Simulation summary

Formula  Symmetry  System  Functional  Remark  Result  expt.
m-hafnia  -  Y substituting for Hf  DD-RSH-CAM  this method missed its lab check  transition level above valence band (+1/-1) 1.52 eV; transition level below conduction band (+1/-1) 5.26 eV  -
substitutional Cu on the W site in freestanding 2H-WS2 monolayer  -  -  r2SCAN+rVV10+SOC  such values missed their lab check  transition level above valence band (+1/0) 0.00 eV; transition level below conduction band (+1/0) 1.71 eV; transition level relative to the vacuum level (+1/0) -5.72 eV; transition level above valence band (0/-1) 1.01 eV; transition level below conduction band (0/-1) 0.70 eV; transition level relative to the vacuum level (0/-1) -4.71 eV  -
substitutional defect Ga_S in an unsupported GaS sheet one monolayer thick  -  -  rev-vdW-DF2  the same atoms are lower as another defect; such values missed their lab check  transition level above valence band (+2/+1) -0.53 eV; transition level below conduction band (+2/+1) 2.96 eV; transition level relative to the vacuum level (+2/+1) -6.97 eV; transition level above valence band (+1/0) 0.38 eV; transition level below conduction band (+1/0) 2.05 eV; transition level relative to the vacuum level (+1/0) -6.07 eV  -
Si2CN4  Aea2  P on C's site  DD-RSH-CAM  this method missed its lab check  transition level above valence band (+1/0) 2.44 eV; transition level below conduction band (+1/0) 5.03 eV; transition level above valence band (0/-1) 3.22 eV; transition level below conduction band (0/-1) 4.25 eV  -
Si (silicon)  -  Fe at a substitutional site, overall spin moment 3 μB when the defect charge is +1, 4 μB when it is 0  DD-r2SCAN  the spin is unsure  transition level above valence band (+1/0) 0.13 eV; transition level below conduction band (+1/0) 1.02 eV  Si (Fd-3m): defect level above the valence band = 0.4 eV (for Fe, donor), defect level below the conduction band = 0.7 eV (for Fe, donor)
trigonal yttrium oxyfluoride  -  Ta at an interstitial site  hybrid DFT (HSE06)  a lower state may be missing; spin-orbit coupling matters here, and is left out; less sure for a partly filled d or f shell; an unsure finite-size correction; the host's gap may be too narrow; this method missed its lab check  transition level above valence band (+5/+3) 2.57 eV; transition level below conduction band (+5/+3) 4.06 eV  -
substitutional Ga on the Se site in freestanding 2H-WSe2 monolayer  -  -  rev-vdW-DF2  such values missed their lab check  transition level above valence band (-1/-2) 2.29 eV; transition level below conduction band (-1/-2) -0.69 eV; transition level relative to the vacuum level (-1/-2) -3.03 eV  -
MgO  Fm-3m  interstitial P  DD-RSH-CAM  a lower state may be missing; an unsure finite-size correction; the host's gap may be too wide; this method missed its lab check  transition level above valence band (+5/+3) 2.94 eV; transition level below conduction band (+5/+3) 5.59 eV  -
GaN (gallium nitride)  -  W substituting for Ga, ground-state configuration in each charge state  hybrid DFT (HSE06)  not checked against measurements  transition level above valence band (+2/+1) 1.90 eV; pressure coefficient of the transition level's height above the valence band (+2/+1) -5 meV/GPa; pressure coefficient of the transition level's depth below the conduction band (+2/+1) 43 meV/GPa  -
ferroelectric LiNbO3  R3c  Mg on Li's site  hybrid DFT (HSE06)  the host's gap is unsure; this method missed its lab check  transition level above valence band (+1/0) 4.72 eV; transition level below conduction band (+1/0) 0.51 eV  -
β-silicon nitride  -  Si-on-N antisite, N site with 3 Si ligands, mean bond length 1.73 Å, net spin moment 0 μB when the charge is +1 and 1 μB when it is 0  hybrid DFT (HSE06)  one charge is never the lowest (negative U)  transition level above valence band (+1/0) 3.67 eV; transition level below conduction band (+1/0) 2.10 eV  -
tetragonal BaTiO3  P4mm  interstitial P  DD-RSH-CAM  the perfect host is probably unstable at 0 K; a lower state may be missing; this method missed its lab check  transition level above valence band (+3/-1) 3.95 eV; transition level below conduction band (+3/-1) 0.41 eV  -